Within DFT-r2SCAN, CaMgAg (Pnma) is found to have a rms displacement at 298 K (Ca, a) of 0.117 Å, a rms displacement at 298 K (Ca, b) of 0.120 Å, a rms displacement at 298 K (Ca, c) of 0.118 Å, a rms displacement at 298 K (Mg, a) of 0.122 Å, a rms displacement at 298 K (Mg, b) of 0.122 Å and a rms displacement at 298 K (Mg, c) of 0.117 Å.
Within r2SCAN+rVV10, C4H14F2N2O10P2U2 (P-1) is found to have a rms displacement at 298 K (U, a) of 0.121 Å, a rms displacement at 298 K (U, b) of 0.092 Å, a rms displacement at 298 K (U, c) of 0.126 Å, a rms displacement at 298 K (C, a) of 0.152 Å, a rms displacement at 298 K (C, b) of 0.149 Å and a rms displacement at 298 K (C, c) of 0.149 Å.
Na2S2O3 (P2_1/c) was studied in DFT-r2SCAN, where its rms displacement at 298 K (O, a) equals 0.137 Å, its rms displacement at 298 K (O, b) equals 0.137 Å and its rms displacement at 298 K (O, c) equals 0.141 Å.
LaP5O14 (P2_1/c) was studied in DFT-r2SCAN, where its rms displacement at 298 K (O, a) equals 0.120 Å, its rms displacement at 298 K (O, b) equals 0.120 Å and its rms displacement at 298 K (O, c) equals 0.121 Å.
Within r2SCAN+rVV10, Ca3P2 (C2/m) is found to have a rms displacement at 298 K (Ca, a) of 0.115 Å, a rms displacement at 298 K (Ca, b) of 0.106 Å, a rms displacement at 298 K (Ca, c) of 0.107 Å, a rms displacement at 298 K (P, a) of 0.115 Å, a rms displacement at 298 K (P, b) of 0.097 Å and a rms displacement at 298 K (P, c) of 0.106 Å.
Within DFT-r2SCAN, Ba2ZrTiN4 (P4mm) is found to have a rms displacement at 298 K (N, c) of 0.093 Å and a rms displacement at 298 K (N, perpendicular to c) of 0.086 Å.
Within DFT-r2SCAN, α-CsHF2 is found to have a rms displacement at 298 K (Cs, c) of 0.152 Å, a rms displacement at 298 K (Cs, perpendicular to c) of 0.181 Å, a rms displacement at 298 K (H, c) of 0.193 Å, a rms displacement at 298 K (H, perpendicular to c) of 0.197 Å, a rms displacement at 298 K (F, c) of 0.224 Å and a rms displacement at 298 K (F, perpendicular to c) of 0.188 Å.
Within r2SCAN+rVV10, UO2(H2PO2)2·H2O (P2_1/c) is found to have a rms displacement at 298 K (P, a) of 0.158 Å, a rms displacement at 298 K (P, b) of 0.139 Å, a rms displacement at 298 K (P, c) of 0.142 Å, a rms displacement at 298 K (O, a) of 0.177 Å, a rms displacement at 298 K (O, b) of 0.148 Å and a rms displacement at 298 K (O, c) of 0.168 Å.
1:2 ordered perovskite Ta2CoBa3O9 was studied in r2SCAN+U, where its rms displacement at 298 K (Ba, c) equals 0.076 Å, its rms displacement at 298 K (Ba, perpendicular to c) equals 0.077 Å, its rms displacement at 298 K (Co, c) equals 0.071 Å, its rms displacement at 298 K (Co, perpendicular to c) equals 0.067 Å, its rms displacement at 298 K (Ta, c) equals 0.052 Å and its rms displacement at 298 K (Ta, perpendicular to c) equals 0.055 Å.
Within DFT-r2SCAN, RhSbO4 (I4_1md) is found to have a rms displacement at 298 K (Rh, c) of 0.043 Å, a rms displacement at 298 K (Rh, perpendicular to c) of 0.053 Å, a rms displacement at 298 K (Sb, c) of 0.045 Å, a rms displacement at 298 K (Sb, perpendicular to c) of 0.055 Å, a rms displacement at 298 K (O, c) of 0.059 Å and a rms displacement at 298 K (O, perpendicular to c) of 0.088 Å.
CuPrS2 (P2_1/c) was studied in DFT-r2SCAN, where its rms displacement at 298 K (S, a) equals 0.088 Å, its rms displacement at 298 K (S, b) equals 0.083 Å and its rms displacement at 298 K (S, c) equals 0.087 Å.
Within DFT-r2SCAN, Ru7B3 (P6_3mc) is found to have a rms displacement at 298 K (Ru, c) of 0.060 Å, a rms displacement at 298 K (Ru, perpendicular to c) of 0.060 Å, a rms displacement at 298 K (B, c) of 0.082 Å and a rms displacement at 298 K (B, perpendicular to c) of 0.074 Å.